{"formula": "In2Ga2P3Bi", "sg": "Cm", "case": "(010) surface, 4.1 Å film", "xc": "DFT (LDA)", "calculated Eg (direct) [eV]": 1.553}